Pb2OSe [P-4m2], on the lattice of Pb2OS | DFT-LDA | lowest optical phonon at the zone centre (negative if imaginary) -140.6 cm⁻¹
GeBiSbSe$_4$ [R3m, #160] | PET-OMat-S (machine-learned potential) (remark: doubtful: it relaxed to a cell whose proportions differ from the given one's by over 8%) | lowest optical phonon at the zone centre (negative if imaginary) 24.09 cm⁻¹
SnCdSeTe [R3m] | rVV10 | lowest optical phonon at the zone centre (negative if imaginary) 46.06 cm⁻¹
rocksalt zirconium nitride, +4.5% biaxial strain in the (110) plane, other dimensions held | vdW-DF | lowest optical phonon at the zone centre (negative if imaginary) 344.5 cm⁻¹
MoRuSi [F-43m] | SevenNet-l3i5 (machine-learned potential) | lowest optical phonon at the zone centre (negative if imaginary) 207.5 cm⁻¹
beta-silicon nitride, -1.2% biaxial strain in the (0001) plane | GGA-PBEsol | lowest optical phonon at the zone centre (negative if imaginary) 165.2 cm⁻¹
Mn2Co3Ni3 [P-4m2] | PET-OMat-S (machine-learned potential) | lowest optical phonon at the zone centre (negative if imaginary) 155.3 cm⁻¹
Mg2ZnO3 [I4/mmm], +1.6% uniaxial strain along [100] | GGA-PBEsol | lowest optical phonon at the zone centre (negative if imaginary) 153.7 cm⁻¹
ZrV2 [Fd-3m], on the lattice of ZrFe2 | SevenNet-0 (machine-learned potential) | lowest optical phonon at the zone centre (negative if imaginary) 96.91 cm⁻¹
ordered AlP$_{0.5}$As$_{0.25}$Sb$_{0.25}$ [Pmm2, #25], -2% uniaxial strain along [010] | GGA-PBEsol | lowest optical phonon at the zone centre (negative if imaginary) 64.12 cm⁻¹
ordered In$_{0.5}$Al$_{0.5}$N [P3m1, #156] | GGA-PBE | lowest optical phonon at the zone centre (negative if imaginary) 143.6 cm⁻¹
NbGa3 [I4/mmm] | MACE-MPA-0 (machine-learned potential) | lowest optical phonon at the zone centre (negative if imaginary) 85.76 cm⁻¹
Cu$_3$Co$_2$Ni [P4/mmm, #123] | EAM (force field) | lowest optical phonon at the zone centre (negative if imaginary) 97.42 cm⁻¹
AuCu2Pt [F-43m] | SevenNet-l3i5 (machine-learned potential) | lowest optical phonon at the zone centre (negative if imaginary) 109.0 cm⁻¹
AlBNP [P-6m2] | PET-MAD-S 1.6+D3(BJ) (machine-learned potential) | lowest optical phonon at the zone centre (negative if imaginary) 49.25 cm⁻¹
Ni$_6$InAs [P4/mmm, #123] | MACE-MPA-0 (machine-learned potential) | lowest optical phonon at the zone centre (negative if imaginary) 100.6 cm⁻¹